Calculated properties

Compound  Space group  Functional  net magnetization [Bohr magnetons per atom]
Ba2Mg6CuZn  Fm-3m  r2SCAN  0.20
trigonal CuNb2S4  P3m1  r²SCAN+rVV10  0.02
rhombohedral CeCr(BO3)2  R-3  r²SCAN+U  0.40
orthorhombic Bi2NpO6  Pnnm  r²SCAN+U  0.11
rhombohedral RbK2VBr6  R3  r²SCAN+U+rVV10  0.20
tetragonal La3Mg2Al  P4/mmm  r2SCAN  0.00
tetragonal Ni12GaGe3  P4/mmm  r2SCAN  0.10
cubic Co2TaIn  Fm-3m  r2SCAN  0.50
cubic AgMn2Se4  Fd-3m  r2SCAN  1.00
orthorhombic ScHf4In  Cmmm  r2SCAN  0.08
rhombohedral Mn2As3  R-3c  r2SCAN  0.00
La3RhBi  Cmcm  r²SCAN+rVV10  0.12
monoclinic Ce6BO6N3  P2_1  r2SCAN  0.23
monoclinic Ti4Au2In5  P2/m  r2SCAN  0.00
Zr2V3W  R-3m  r2SCAN  0.06
Cs2PuI4Cl2  C2/m  r²SCAN+U  0.00
rhombohedral NbFe3  R-3m  r2SCAN  1.52
K2CoO3  Cmcm  r²SCAN+U  0.00
Ni9S8  C222  r2SCAN  0.00
trigonal BaCaFe4O8  P-31m  r²SCAN+U  0.00
BaAg3F12  R-3c  r2SCAN  0.06
Sr2V3O8(OH)  P21/m  r²SCAN+U  0.00
monoclinic Ag3CrF7  Cm  r²SCAN+U  0.18
orthorhombic Ti3Al2Sn  Cmmm  r2SCAN  0.00
Na2Os4O7(SeO3)4  P-1  r2SCAN  0.00
orthorhombic HfMnGa2  Pnma  r2SCAN  0.26
SrCoHf2N4  Cmcm  r2SCAN  0.00
monoclinic MnVP2O7  C2  r²SCAN+U  0.18
monoclinic YPuO5  C2/c  r2SCAN  0.00
C13H13Cl3CuN4O2  P-1  r²SCAN+rVV10  0.00
Sr2RhF8  C2/m  r2SCAN  0.00
La8Fe2Co  P-1  r2SCAN  0.00